At the ωB97M-V//ωB97X-D3(BJ) level, the gas-phase dissociation MoF5Cl⁺ → MoF5⁺ + Cl (remark: not checked against measurements) shows an E_diss at 0 K of 0.59 eV.